Calculated properties

trigonal PtS2Se2Ti in #164 | HSE06+D3(BJ) | Voigt–Reuss–Hill shear modulus: 41.15 GPa | polycrystalline Young's modulus (Hill): 98.87 GPa | elastic stiffness coefficient c11: 177.1 GPa | elastic stiffness coefficient c12: 45.71 GPa | elastic stiffness coefficient c13: 25.69 GPa | elastic stiffness coefficient c33: 49.00 GPa
monoclinic NP3Pt2 in #4 | PBEsol | Voigt–Reuss–Hill shear modulus: 107.8 GPa | polycrystalline Young's modulus (Hill): 273.6 GPa | highest Γ-point phonon frequency of the simulation cell: 686.5 1/cm | formation energy referenced to the Pa-3 phases of PtN2 and PtP2: 85.42 meV per atom | VRH Poisson's ratio: 0.270 | longitudinal sound velocity vl (polycrystalline): 5.882 km s⁻¹
rhombohedral BiKSSe in #160 | PET-MAD-S 1.6 (machine-learned potential) | Voigt–Reuss–Hill shear modulus: 21.65 GPa | polycrystalline Young's modulus (Hill): 54.21 GPa | elastic stiffness coefficient c11: 69.57 GPa | elastic stiffness coefficient c12: 20.26 GPa | elastic stiffness coefficient c13: 23.42 GPa | elastic stiffness coefficient c33: 55.42 GPa
cubic BaCrO6SrTa in #216 | Hartree-Fock (remark: not the ground state) | Voigt–Reuss–Hill shear modulus: 124.3 GPa | polycrystalline Young's modulus (Hill): 304.7 GPa | highest Γ-point phonon frequency of the simulation cell: 895.8 1/cm | largest local spin magnetic moment μ_spin: 2.754 Bohr magnetons | formation energy referenced to the I4/m phases of Sr2CrTaO6 and Ba2CrTaO6: 8.487 meV per atom | VRH Poisson's ratio: 0.226
rhombohedral GeInTe3 in #148 | PET-OMAD-S+D3(BJ) (machine-learned potential) | Voigt–Reuss–Hill shear modulus: 17.14 GPa | polycrystalline Young's modulus (Hill): 44.82 GPa | elastic stiffness coefficient c11: 73.24 GPa | elastic stiffness coefficient c12: 25.97 GPa | elastic stiffness coefficient c13: 26.58 GPa | elastic stiffness coefficient c33: 49.50 GPa
monoclinic Cd2ClI2MgP in #6 | PBEsol | Voigt–Reuss–Hill shear modulus: 7.27 GPa | polycrystalline Young's modulus (Hill): 19.53 GPa | VRH Poisson's ratio: 0.344 | longitudinal sound velocity vl (polycrystalline): 2.709 km s⁻¹ | shear sound speed (polycrystalline): 1.322 km s⁻¹
tetragonal AgAs2Ga3S2 in #115 | PBEsol | Voigt–Reuss–Hill shear modulus: 30.28 GPa | polycrystalline Young's modulus (Hill): 79.36 GPa | elastic stiffness coefficient c11: 122.3 GPa | elastic stiffness coefficient c12: 31.57 GPa | elastic stiffness coefficient c13: 55.78 GPa
cubic AsIn4Sb3 in #221 | PET-OMAD-S (machine-learned potential) | Voigt–Reuss–Hill shear modulus: 16.07 GPa | polycrystalline Young's modulus (Hill): 43.95 GPa | highest Γ-point phonon frequency of the simulation cell: 148.6 1/cm | VRH Poisson's ratio: 0.367
Ba2SbAs3Bi2 in P1 | PET-OMat-S (machine-learned potential) | Voigt–Reuss–Hill shear modulus: 10.86 GPa | polycrystalline Young's modulus (Hill): 28.45 GPa | highest Γ-point phonon frequency of the simulation cell: 210.9 1/cm | formation energy referenced to the C2/m phases of BaAs2Bi and BaSb2Bi: 2.506 meV per atom | VRH Poisson's ratio: 0.310 | longitudinal sound velocity vl (polycrystalline): 2.506 km s⁻¹
orthorhombic CrGaS3 in #36 | rVV10 | Voigt–Reuss–Hill shear modulus: 24.43 GPa | polycrystalline Young's modulus (Hill): 62.64 GPa | highest Γ-point phonon frequency of the simulation cell: 386.9 1/cm | largest local spin magnetic moment μ_spin: 2.793 Bohr magnetons | VRH Poisson's ratio: 0.282
Ge4SSe2Te in Cmmm | r2SCAN | Voigt–Reuss–Hill shear modulus: 46.41 GPa | polycrystalline Young's modulus (Hill): 111.0 GPa | VRH Poisson's ratio: 0.195 | longitudinal sound velocity vl (polycrystalline): 4.683 km s⁻¹ | shear sound speed (polycrystalline): 2.881 km s⁻¹ | elastic Debye temperature θD: 334.9 K
triclinic Al2Br2STe in #2 | MACE-MPA-0+D3(BJ) (machine-learned potential) | Voigt–Reuss–Hill shear modulus: 9.23 GPa | polycrystalline Young's modulus (Hill): 23.40 GPa | highest Γ-point phonon frequency of the simulation cell: 461.8 1/cm | VRH Poisson's ratio: 0.268
YCuOSe in P4/nmm | SevenNet-l3i5 (machine-learned potential) | Voigt–Reuss–Hill shear modulus: 25.45 GPa | polycrystalline Young's modulus (Hill): 69.54 GPa | elastic stiffness coefficient c11: 165.2 GPa | elastic stiffness coefficient c12: 62.76 GPa | elastic stiffness coefficient c13: 58.69 GPa | elastic stiffness coefficient c33: 106.7 GPa
KHCl2 in I4/mcm | PBEsol | Voigt–Reuss–Hill shear modulus: 8.71 GPa | polycrystalline Young's modulus (Hill): 22.11 GPa | elastic stiffness coefficient c11: 31.10 GPa | elastic stiffness coefficient c12: 15.73 GPa | elastic stiffness coefficient c13: 8.21 GPa
Cu3PSe4 in P-43m | HSE03 | Voigt–Reuss–Hill shear modulus: 25.41 GPa | polycrystalline Young's modulus (Hill): 67.31 GPa | elastic stiffness coefficient c11: 85.27 GPa | elastic stiffness coefficient c12: 53.38 GPa | elastic stiffness coefficient c44: 34.72 GPa | VRH Poisson's ratio: 0.325
tetragonal AsBa2Cl in #123 | PET-MAD-S 1.6 (machine-learned potential) | Voigt–Reuss–Hill shear modulus: 21.93 GPa | polycrystalline Young's modulus (Hill): 54.00 GPa | elastic stiffness coefficient c11: 57.22 GPa | elastic stiffness coefficient c12: 25.27 GPa | elastic stiffness coefficient c13: 8.24 GPa | elastic stiffness coefficient c33: 107.2 GPa